Calculated properties

formula	space group	method	remark	result
tetragonal CuIr4Y2P3	#115	DFT-r2SCAN	-	density of states at the Fermi level with spin-orbit coupling 0.32 per eV per atom; cohesive energy including spin-orbit coupling 5.75 eV atom⁻¹
tetragonal Ga3CoSc4	#123	DFT-r2SCAN	metallic, and in good metals electrons carry most of the heat	B/G ratio 1.75; speed of sound (longitudinal) 5.47 km s⁻¹; shear wave velocity 3.12 km s⁻¹; average sound speed v_avg 3.46 km s⁻¹; Debye temperature θD 394 K; minimum lattice thermal conductivity κ_min 0.95 W/(m·K)
Pa2C2S	C2/c	DFT-HSE06	-	largest unsigned sphere-projected magnetic moment among protactinium sites 0.38 μB
tetragonal AlNi7Sb2As2	#139	DFT-r2SCAN	-	first-neighbor distance r(Ni–As) 2.30 Å; first-neighbor distance r(Ni–Al) 2.50 Å; shortest Ni–Ni bond length 2.50 Å; first-neighbor distance r(Ni–Sb) 2.58 Å
tetragonal Ga8In2Zn	#123	DFT-r2SCAN	-	real part ε1 of the complex permittivity for 633 nm light -38; imaginary part of the relative permittivity at 633 nm 23
orthorhombic Ga4AuTe7	#31	r²SCAN+rVV10	-	computed SOC-corrected band gap 0.00 eV
rhombohedral Zn6Mn	#166	DFT-r2SCAN	-	maximum ρλ over the transport axes 30.3 ×10⁻¹⁶ Ω m²
rhombohedral Ta3In2Te6	#155	r²SCAN+rVV10	-	average interband ε₂ between 800 and 2500 nm 5.6